Computed values

Within DFT (PBEsol), CaO2 (I4/mmm) (on the lattice of SrO2) is found to have a computed electronic band gap of 2.50 eV.